Simulation summary

r2SCAN+rVV10 run on C14H16N2OPd [P-1] finished: electron density-of-states effective mass = 9.4 m₀, effective density of states in the conduction band at 300 K = 7.2e+20 per cm³, ΔE to next CB = 0.12 eV, DOS effective mass m*_DOS (holes) = 19 m₀, valence band effective density of states Nv at 300 K = 2e+21 per cm³, splitting of the top two valence bands = 0.00 eV
r2SCAN run on LaY3O6 [C2] finished: electron density-of-states effective mass = 0.63 m₀, effective density of states in the conduction band at 300 K = 1.2e+19 per cm³, ΔE to next CB = 0.55 eV, effective hole mass = 5.8 m₀, DOS effective mass m*_DOS (holes) = 7.3 m₀, valence band effective density of states Nv at 300 K = 4.9e+20 per cm³
r2SCAN+rVV10 run on Na3Sr2US6 [C2/m] finished: electron density-of-states effective mass = 14 m₀, effective density of states in the conduction band at 300 K = 1.4e+21 per cm³, spacing of the two lowest conduction bands in the spin channel of the CBM = 0.00 eV, DOS effective mass m*_DOS (holes) = 24 m₀, valence band effective density of states Nv at 300 K = 2.9e+21 per cm³, E(VB) − E(VB−1) in the spin channel of the valence-band maximum = 0.53 eV
r2SCAN run on Ra2YPuO6 [Fm-3m] finished: electron density-of-states effective mass = 21 m₀, effective density of states in the conduction band at 300 K = 2.4e+21 per cm³, spacing of the two lowest conduction bands in the spin channel of the CBM = 0.24 eV, effective hole mass = 9.3 m₀, DOS effective mass m*_DOS (holes) = 6.1 m₀, valence band effective density of states Nv at 300 K = 3.8e+20 per cm³
r2SCAN+rVV10 run on Cs2WSe4 [Pnma] finished: electron density-of-states effective mass = 1.3 m₀, effective density of states in the conduction band at 300 K = 3.5e+19 per cm³, ΔE to next CB = 0.05 eV, effective hole mass = 1.6 m₀, DOS effective mass m*_DOS (holes) = 2.6 m₀, valence band effective density of states Nv at 300 K = 1e+20 per cm³
r2SCAN+rVV10 run on C2O2N2Br2 [P212121] finished: electron density-of-states effective mass = 16 m₀, effective density of states in the conduction band at 300 K = 1.6e+21 per cm³, ΔE to next CB = 0.00 eV, effective hole mass = 3.7 m₀, DOS effective mass m*_DOS (holes) = 3.7 m₀, valence band effective density of states Nv at 300 K = 1.8e+20 per cm³
r2SCAN run on Ra4LaIr3O12 [C2/m] finished: electron density-of-states effective mass = 5.6 m₀, effective density of states in the conduction band at 300 K = 3.3e+20 per cm³, spacing of the two lowest conduction bands in the spin channel of the CBM = 0.61 eV, effective hole mass = 3.3 m₀, DOS effective mass m*_DOS (holes) = 6.6 m₀, valence band effective density of states Nv at 300 K = 4.3e+20 per cm³
r2SCAN+U run on LaFeF6 [Fm-3m] finished: electron density-of-states effective mass = 41 m₀, effective density of states in the conduction band at 300 K = 6.7e+21 per cm³, spacing of the two lowest conduction bands in the spin channel of the CBM = 0.00 eV, effective hole mass = 9.9 m₀, DOS effective mass m*_DOS (holes) = 14 m₀, valence band effective density of states Nv at 300 K = 1.3e+21 per cm³
r2SCAN run on K2Te4O9 [P21/c] finished: electron density-of-states effective mass = 2.8 m₀, effective density of states in the conduction band at 300 K = 1.2e+20 per cm³, ΔE to next CB = 0.00 eV, effective hole mass = 3.5 m₀, DOS effective mass m*_DOS (holes) = 4.2 m₀, valence band effective density of states Nv at 300 K = 2.2e+20 per cm³
r2SCAN+rVV10 run on CH7N9 [P21/c] finished: electron density-of-states effective mass = 10 m₀, effective density of states in the conduction band at 300 K = 8.5e+20 per cm³, ΔE to next CB = 0.00 eV, effective hole mass = 16 m₀, DOS effective mass m*_DOS (holes) = 14 m₀, valence band effective density of states Nv at 300 K = 1.4e+21 per cm³
r2SCAN run on TiP4O12 [Pbcn] finished: electron density-of-states effective mass = 9.2 m₀, effective density of states in the conduction band at 300 K = 7e+20 per cm³, ΔE to next CB = 0.00 eV, DOS effective mass m*_DOS (holes) = 30 m₀, valence band effective density of states Nv at 300 K = 4.2e+21 per cm³, splitting of the top two valence bands = 0.00 eV
r2SCAN+rVV10 run on C8H10CoN4O6S2 [P-1] finished: electron density-of-states effective mass = 15 m₀, effective density of states in the conduction band at 300 K = 1.5e+21 per cm³, spacing of the two lowest conduction bands in the spin channel of the CBM = 0.82 eV, E_CBM(opposite spin) − E_CBM = 0.97 eV, effective hole mass = 6.9 m₀, DOS effective mass m*_DOS (holes) = 3.1 m₀
r2SCAN+rVV10 run on RbI2 [I4/mmm] finished: electron density-of-states effective mass = 1.3 m₀, effective density of states in the conduction band at 300 K = 3.9e+19 per cm³, ΔE to next CB = 2.08 eV, effective hole mass = 0.83 m₀, DOS effective mass m*_DOS (holes) = 4.8 m₀, valence band effective density of states Nv at 300 K = 2.7e+20 per cm³
r2SCAN+rVV10 run on RbAg2InBr6 [R3] finished: electron density-of-states effective mass = 0.35 m₀, effective density of states in the conduction band at 300 K = 5.3e+18 per cm³, ΔE to next CB = 1.65 eV, effective hole mass = 1.7 m₀, DOS effective mass m*_DOS (holes) = 6.4 m₀, valence band effective density of states Nv at 300 K = 4e+20 per cm³
r2SCAN+rVV10 run on BaAgRhCl6 [P312] finished: electron density-of-states effective mass = 4.5 m₀, effective density of states in the conduction band at 300 K = 2.4e+20 per cm³, ΔE to next CB = 0.12 eV, effective hole mass = 5.9 m₀, DOS effective mass m*_DOS (holes) = 7.1 m₀, valence band effective density of states Nv at 300 K = 4.8e+20 per cm³
r2SCAN+rVV10 run on C24H32Br2N4O6 [P-1] finished: electron density-of-states effective mass = 7.7 m₀, effective density of states in the conduction band at 300 K = 5.3e+20 per cm³, ΔE to next CB = 0.03 eV, effective hole mass = 6.0 m₀, DOS effective mass m*_DOS (holes) = 6.1 m₀, valence band effective density of states Nv at 300 K = 3.8e+20 per cm³
r2SCAN run on Ge2ON2 [Cmc21] finished: electron density-of-states effective mass = 0.32 m₀, effective density of states in the conduction band at 300 K = 4.6e+18 per cm³, ΔE to next CB = 2.04 eV, effective hole mass = 2.3 m₀, DOS effective mass m*_DOS (holes) = 3.2 m₀, valence band effective density of states Nv at 300 K = 1.5e+20 per cm³
r2SCAN run on SrTiV2O8 [C2/m] finished: electron density-of-states effective mass = 1.7 m₀, effective density of states in the conduction band at 300 K = 5.4e+19 per cm³, ΔE to next CB = 0.46 eV, effective hole mass = 2.4 m₀, DOS effective mass m*_DOS (holes) = 3.4 m₀, valence band effective density of states Nv at 300 K = 1.6e+20 per cm³
r2SCAN+rVV10 run on Cs4LaCe3S8 [R-3m] finished: electron density-of-states effective mass = 0.94 m₀, effective density of states in the conduction band at 300 K = 2.3e+19 per cm³, spacing of the two lowest conduction bands in the spin channel of the CBM = 0.00 eV, E_CBM(opposite spin) − E_CBM = 0.08 eV, DOS effective mass m*_DOS (holes) = 21 m₀, valence band effective density of states Nv at 300 K = 2.5e+21 per cm³
r2SCAN+rVV10 run on C11H13CrNO5S [P-1] finished: electron density-of-states effective mass = 8.5 m₀, effective density of states in the conduction band at 300 K = 6.3e+20 per cm³, ΔE to next CB = 0.00 eV, DOS effective mass m*_DOS (holes) = 24 m₀, valence band effective density of states Nv at 300 K = 3e+21 per cm³, splitting of the top two valence bands = 0.01 eV
r2SCAN+rVV10 run on NaTl3In2Br6 [C2/m] finished: electron density-of-states effective mass = 0.59 m₀, effective density of states in the conduction band at 300 K = 1.1e+19 per cm³, ΔE to next CB = 0.95 eV, effective hole mass = 0.89 m₀, DOS effective mass m*_DOS (holes) = 1.4 m₀, valence band effective density of states Nv at 300 K = 4.4e+19 per cm³
r2SCAN+rVV10 run on Cs3InO3 [P21/c] finished: electron density-of-states effective mass = 0.40 m₀, effective density of states in the conduction band at 300 K = 6.2e+18 per cm³, ΔE to next CB = 0.97 eV, effective hole mass = 15 m₀, DOS effective mass m*_DOS (holes) = 12 m₀, valence band effective density of states Nv at 300 K = 1e+21 per cm³
r2SCAN run on CuTeF6 [P-1] finished: electron density-of-states effective mass = 3.5 m₀, effective density of states in the conduction band at 300 K = 1.6e+20 per cm³, spacing of the two lowest conduction bands in the spin channel of the CBM = 3.05 eV, effective hole mass = 1.3 m₀, DOS effective mass m*_DOS (holes) = 1.7 m₀, valence band effective density of states Nv at 300 K = 5.5e+19 per cm³
r2SCAN run on Li2Pb9(P4O13)2(P2O7)2 [P-1] finished: electron density-of-states effective mass = 1.2 m₀, effective density of states in the conduction band at 300 K = 3.3e+19 per cm³, ΔE to next CB = 0.23 eV, effective hole mass = 16 m₀, DOS effective mass m*_DOS (holes) = 7.8 m₀, valence band effective density of states Nv at 300 K = 5.5e+20 per cm³